Calculated properties

When a Ga atom (bonded to 4 O; 3.17 Å from the defect) at interstitial H (charge +1; as a hydroxyl; nearest metals Ga at 2.3 Å, Ga at 2.6 Å, In at 2.7 Å, Zn at 3.0 Å and Ga at 3.2 Å) in a-In–Ga–Zn–O with cation ratio In:Ga:Zn = 1:4:1 is calculated with LAK on r2SCAN geometries (remark: such values missed their lab check; a learned potential made the glass), the quadrupole coupling C_Q of ⁷¹Ga is -17.3 MHz.